Simulation summary

* gaseous TaH2F, name: fluorodihydridotantalum: ωB97X-D3(BJ) Ta–H distance (center to ligand) 1.792 Å, Ta–F distance 1.858 Å, angle between the Ta–F and Ta–H bonds 122 degrees, bond angle ∠(H–Ta–H) 117 degrees